{"formula": "dissociation of adsorbed RuI3 into adsorbed RuI2 and adsorbed I on the Ru/Si-terminated (110) surface of CsCl-type RuSi", "xc": "rev-vdW-DF2", "Ru-I distance in the transition state (breaking bond) [Å]": 3.76, "magnitude of the transition state's imaginary frequency (rigid slab) [cm-1]": 26, "net Bader charge on the adsorbate in the transition state [e]": -1.11, "zero-point correction to the forward barrier [eV]": 0.00}